DFT results

Formula & Symmetry & Functional & Remark & ΔH$_{mix}$ relative to NaTaO$_{3}$ (Pm$\bar{3}$m) and NaTaS$_{3}$ (Pm$\bar{3}$m) [meV atom⁻¹] \\
\hline
Na$_{2}$Ta$_{2}$S$_{5}$O & I4/mmm & PBE & doubtful: it includes the strain energy of another functional's geometry & 26.80 \\